First-principles data

When Sc$_2$InS$_4$ (#12) is calculated with r2SCAN, the density is 3.37 g/cm³ and the energy above competing phases is 35 meV/atom. We ran r²SCAN+rVV10 on GeTeO$_4$ (#11) and found that its density is 5.15 g/cm³, its energy above competing phases is 91 meV/atom and its cohesive energy is 4.41 eV/atom. When Rh$_2$Zr$_2$O$_7$ (#227) is calculated with r2SCAN, the density is 6.91 g/cm³, the energy above competing phases is 79 meV/atom and the cohesive energy is 6.20 eV/atom. We ran r2SCAN on Mo$_2$CH (#164) and found that its density is 8.79 g/cm³, its energy above competing phases is 199 meV/atom, its cohesive energy is 5.25 eV/atom and its states at Fermi level is 0.55 per eV per atom. We ran r2SCAN on BeP2N4 (I-42d) and found that its density is 3.54 g/cm³, its energy above competing phases is 130 meV/atom and its cohesive energy is 4.96 eV/atom. We ran r2SCAN on MnFeCoSi (#131) and found that its density is 7.62 g/cm³, its energy above competing phases is 74 meV/atom, its cohesive energy is 4.63 eV/atom and its states at Fermi level is 0.33 per eV per atom. We ran PBEsol on Ta$_3$Mo$_3$N$_4$ (#38) and found that its density is 12.93 g/cm³, its energy above competing phases is 48 meV/atom and its states at Fermi level is 0.31 per eV per atom. When monoclinic cobalt monogermanide is calculated with r2SCAN, the density is 8.43 g/cm³, the energy above competing phases is 58 meV/atom, the cohesive energy is 4.35 eV/atom and the states at Fermi level is 0.48 per eV per atom. Experiment gives it a density of 8.24 g/cm³ (Ni3Sn4 type, pycnometric). When NF$_3$ (trifluoramine) (#205) is calculated with r²SCAN+rVV10, the density is 2.15 g/cm³ and the cohesive energy is 2.39 eV/atom. We ran r2SCAN on Cs$_2$MgTiSi$_2$ (#115) and found that its density is 3.47 g/cm³, its energy above competing phases is 221 meV/atom and its cohesive energy is 2.97 eV/atom. When HoCuO3 (Pbcm) is calculated with r²SCAN+U, the density is 7.74 g/cm³ and the energy above competing phases is 40 meV/atom. We ran r2SCAN on Mg$_2$IrTcO$_6$ (#1) and found that its density is 6.86 g/cm³, its energy above competing phases is 67 meV/atom and its cohesive energy is 5.30 eV/atom.